Simulation summary

| Crystal | System | Method | Remark | Result |
|---|---|---|---|---|
| bare r-SnO$_{2}$(110) (r = rutile) | ligand transfer O* + Hhfac → O-H* + hfac*, which hands hfac to a top Sn atom (originally bonded to 5 O), lateral cell area of 1.29 nm² | RPBE//r2SCAN+rVV10 | not checked against measurements; a lower path may exist; sensitive to the slab's thickness | activation energy E$_{a}$, referenced to the adsorbed state 0.15 eV; transition-state energy relative to the separated reactants 0.55 eV; energy barrier for the back reaction 1.47 eV; overall barrier (largest rise from any state to a later one) 0.55 eV |
| Ge-substituted Hf$_{0.5}$Zr$_{0.5}$O$_{2}$ with the tetragonal P42/nmc structure and an Ge cation fraction of 6.25% | epitaxially strained to the (001) plane of the polar phase at +1% biaxial strain, in its own lowest-energy orientation, single Hf$_{15}$Zr$_{15}$Ge$_{2}$O$_{64}$ SQS | DFT (PBEsol) | the same calculation in r2SCAN+rVV10 missed its lab check; the tetragonal cell is distorted, and is tetragonal only on average | average clamped static dielectric constant 26.8; static κ normal to the film at fixed strain, in-plane fourfold axis 32.3; smallest principal component of the clamped static dielectric tensor 18.9; intermediate principal value of the clamped static dielectric tensor 29.1; largest eigenvalue of the static dielectric tensor at fixed strain 32.3 |
| Si–O bond cleavage by aqueous HF$_{2}$⁻ at Si(OH)$_{2}$-O in the Si(OH)$_{2}$O(SiH$_{2}$O)$_{2}$ ring (a cluster model of strained SiO$_{2}$) | associative pathway, 3 additional explicit waters, etchant concentration 1 mol/L | r2SCAN-D4/SMD//B3LYP-D4 | this method missed its lab check; the change with temperature is unreliable | common logarithm of the transition-state theory (TST) rate per bond per second in 1 molar etchant at 80 °C 6.1 |
| Cu(110) surface carrying 22.3 adsorbed hydrogen atoms per nm², with no termination before adsorption | lateral cell area of 0.72 nm² | r2SCAN+rVV10 | this method missed its lab check on level shifts | E$_{vac}$ − E$_{F}$ 5.78 eV; work function change upon surface modification 1.24 eV |
| tetragonal (P42/nmc) HfO2 with Y on 6.25% of the cation sites, compensating vacancies on 1.56% of the O sites and uncompensated vacancies on 3.12% of the O sites | stress-free, one quasi-random Hf30Y2O61 cell | DFT (PBEsol) | not checked against measurements | pseudocubic short-axis length 5.063 Å; intermediate pseudocubic lattice parameter 5.063 Å; longest pseudocubic lattice parameter 5.143 Å |
| a shorted capacitor of wurtzite ZnO (0001) between O-ended RuO2(101) electrodes | 8 cation planes thick, rutile RuO2 strained to fit the film, abrupt single-domain model | r2SCAN+rVV10 | not checked against measurements; carriers spilled into the film in r2SCAN+rVV10, so barriers and fields reflect a pinned band edge, not the interface | out-of-plane electric field E$_{film}$ (negative if opposed to the polarization P) -7.2 MV/cm |
| amorphous SiO2 | reaction Si-O + H2S → Si-SH + H-O of one molecule with one Si-O bond, at one 1.62 Å bond picked as typical, with the attacked Si bonded to 4 O, and the leaving O to 2 Si at an angle of 142° to the bond | PBE0-D3(BJ) on r2SCAN+rVV10 geometries | the same calculation in r2SCAN+rVV10 missed its lab check on reaction energies; a learned potential made the glass | reaction energy ΔE referenced to the isolated molecule and the bare glass, negative if favorable 1.46 eV |
| loss of one H atom from adsorbed CH$_{3}$CH$_{2}$CH$_{2}$ to the Mo(110) surface, leaving CH$_{3}$CH$_{2}$CH* and H* | - | optB88-vdW//rev-vdW-DF2 | the same calculation in rev-vdW-DF2 missed its lab check | forward barrier E$_{a}$,fwd, referenced to the adsorbed reactant 0.61 eV |